Computed values

ScLaO3 in R3c / GGA-PBEsol (remark: doubtful: the cell and its end members may not have kept one structure) / mixing enthalpy with respect to R-3c La2O3 and R-3c Sc2O3 -77.82 meV per atom